With r2SCAN meta-GGA, we obtain for an O atom (bonded to 1 In, 2 Ga and 1 Zn; 3.08 Å from the defect) at an O vacancy holding one H (charge +1; as H on metal; the missing O was bonded to 2 Ga and 1 Zn; nearest metals Ga at 1.8 Å, Zn at 1.8 Å, Ga at 2.9 Å, Zn at 3.8 Å and Ga at 3.9 Å) in InGaZnO4 with an amorphous structure (remark: such values missed their lab check; a learned potential made the glass) a quadrupole coupling C_Q of ¹⁷O of 3.49 MHz and a field-gradient asymmetry η of 0.51.
Calculations on an O atom (bonded to 1 In and 2 Ga; 3.47 Å from the defect) at interstitial H (charge -1; as a hydroxyl; nearest metals Zn at 2.5 Å, Zn at 2.5 Å, Zn at 2.5 Å, Ga at 3.2 Å and Ga at 3.2 Å) in a-In–Ga–Zn–O with cation ratio In:Ga:Zn = 1:2:1 with r2SCAN meta-GGA (remark: such values missed their lab check; a learned potential made the glass; metals trap two of the electrons, and in HSE06 such forms are almost never as stable as charge +1; includes a lasting rearrangement of the glass) yield a quadrupole coupling C_Q of ¹⁷O of 5.77 MHz and a field-gradient asymmetry η of 0.40.
Calculations on an O atom (bonded to 3 In and 1 Ga; 3.81 Å from the defect) at an O vacancy (charge +2; the missing O was bonded to 3 In and 1 Zn; nearest metals In at 2.2 Å, In at 2.2 Å, In at 2.4 Å, Zn at 2.9 Å and In at 3.6 Å) in a-In–Ga–Zn–O with cation ratio In:Ga:Zn = 2:1:1 with r2SCAN meta-GGA (remark: such values missed their lab check; a learned potential made the glass; includes a lasting rearrangement of the glass) yield a quadrupole coupling C_Q of ¹⁷O of 2.55 MHz and a field-gradient asymmetry η of 0.65.
Calculations on an O atom (neighbours In at 2.07 Å (which has 5 O), Zn at 2.08 Å (4 O), In at 2.17 Å (5 O); 2.79 Å from the defect) at an O vacancy holding one H (charge +1; as H on metal; the missing O was bonded to 3 In and 1 Ga; nearest metals Ga at 1.9 Å, In at 2.2 Å, In at 2.4 Å, In at 2.5 Å and Ga at 3.4 Å) in amorphous In-Ga-Zn oxide (In:Ga:Zn = 2:1:2) with r2SCAN meta-GGA (remark: such values missed their lab check; a learned potential made the glass) yield a quadrupole coupling C_Q of ¹⁷O of 5.92 MHz and a field-gradient asymmetry η of 0.29.
Calculations on an O atom (bonded to 3 Ga at 1.83 to 1.95 Å) in amorphous Ga-Zn oxide (Ga:Zn = 5:1) (defect-free, quenched sample 2) with r2SCAN meta-GGA (remark: such values missed their lab check; a learned potential made the glass) yield a quadrupole coupling C_Q of ¹⁷O of 4.41 MHz and a field-gradient asymmetry η of 0.48.
With LAK on r2SCAN geometries, we obtain for an O atom (bonded to 1 In, 1 Ga and 1 Zn at 1.80 to 2.14 Å) in a-In–Ga–Zn–O with cation ratio In:Ga:Zn = 1:3:6 (sample 2, generated by quenching, no defect introduced) (remark: such values missed their lab check; a learned potential made the glass) a quadrupole coupling C_Q of ¹⁷O of 5.01 MHz.
With HSE06 on r2SCAN geometries, we obtain for an O atom (of a hydroxyl; neighbours Ga at 1.84 Å (which has 4 O), Ga at 1.94 Å (3 O); H at 1.044 Å; 1.04 Å from the defect) at interstitial H (charge -1; as a hydroxyl; nearest metals Ga at 2.5 Å, Ga at 2.6 Å, Ga at 2.6 Å, Ga at 2.7 Å and Ga at 3.0 Å) in Ga2O3 with an amorphous structure (remark: such values missed their lab check; a learned potential made the glass; metals trap two of the electrons, and in HSE06 such forms are almost never as stable as charge +1) a quadrupole coupling C_Q of ¹⁷O of 6.11 MHz and a field-gradient asymmetry η of 0.49.
Calculations on an O atom (bonded to 2 In and 1 Ga at 1.81 to 2.21 Å) in amorphous ternary oxide containing indium and gallium in a mole ratio of 1 to 1 (sample 2, generated by quenching, no defect introduced) with r2SCAN with semicore states (remark: such values missed their lab check; a learned potential made the glass) yield a quadrupole coupling C_Q of ¹⁷O of 4.27 MHz.